Simulation summary

crystal & functional & remark & lowest hopping diffusion barrier [eV] \\
\hline
single copper adatom on two pseudomorphic layers of Co on Cu(111) & r2SCAN+rVV10 & not checked against measurements; the added element's arrangement is assumed & 0.074 \\